1. MnFe2Ni (No. 139): HSE (remark: doubtful: it includes the strain energy of another functional's geometry) formation energy 0.27 eV/atom
2. TiVRuSn (F-43m), (110) surface, 11.1 Å film: GGA-PBEsol work function 4.36 eV
3. TaNi2S3 (No. 11), free-standing 2D crystal, N = 2 layers: rev-vdW-DF2 work function 5.49 eV
4. Pd2Au7 (No. 162): LDA (VWN) density of states within about 0.4 eV of the Fermi level 0.378 states/eV per atom